DFT results

amorphous InGaZnO4 of low density (5.53 g/cm³), Zn atom (neighbours O at 1.87 and 1.98 Å; nearest metal Ga at 2.96 Å; 1.67 Å from the defect) with the most spin in its sphere at an O vacancy (charge +1; the missing O was bonded to 2 In, 1 Ga and 1 Zn; nearest metals Zn at 1.7 Å, Ga at 1.9 Å, In at 2.3 Å, In at 2.7 Å and Zn at 3.8 Å) | LAK on r2SCAN geometries (remark: a learned potential made the glass; this form is never the stable one in HSE06) | atomic s spin population ρ_s in the PAW sphere: 0.101 electrons | on-site p spin magnetisation within the PAW radius: 0.075 electrons | l = 2 spin population in the atom's PAW augmentation sphere: -0.010 electrons